Calculated properties

Ti4Rh3 in R-3 by r²SCAN -> energy of formation -0.71 eV per atom
YNi2Be2 in I4/mmm by r2SCAN+rVV10 -> energy of formation -0.26 eV per atom
YbCu4In in F-43m by r²SCAN -> energy of formation -0.26 eV per atom
Ca2Pt2Cd in Immm by r²SCAN -> energy of formation -0.89 eV per atom